We ran optB86b-vdW on r2SCAN geometries on dissolved Zn in Ni3Si in Pm-3m (rich limits set by the pure elements or spontaneous vacancies, ignoring other compounds) (remark: the same calculation in r2SCAN missed its lab check; this route is in doubt) and found that its equilibrium E_a for Ni-vacancy-assisted diffusion from the ground-state site, Ni-rich is 3.27 eV and its equilibrium activation energy for diffusion by the Ni vacancy mechanism, relative to its most stable site (Si-rich limit) is 1.79 eV.
When Re impurity in trigonal Ni₂Al₃ in P3̄m1, No. 164 (rich limits from the elemental reference phases or the onset of spontaneous vacancy formation, neglecting secondary compound phases) is calculated with optB86b-vdW on r2SCAN geometries (remark: the same calculation in r2SCAN missed its lab check), the equilibrium E_a for Ni-vacancy-assisted diffusion from the ground-state site, Ni-rich is 4.91 eV and the equilibrium activation energy for diffusion by the Ni vacancy mechanism, relative to its most stable site (Al-rich limit) is 2.62 eV.
When Ru impurity in orthorhombic Ni₂Si in Pnma, No. 62 (rich limits from the elemental reference phases or the onset of spontaneous vacancy formation, neglecting secondary compound phases) is calculated with optB86b-vdW on r2SCAN geometries (remark: the same calculation in r2SCAN missed its lab check), the equilibrium E_a for Ni-vacancy-assisted diffusion from the ground-state site, Ni-rich is 2.50 eV and the equilibrium activation energy for diffusion by the Ni vacancy mechanism, relative to its most stable site (Si-rich limit) is 1.69 eV.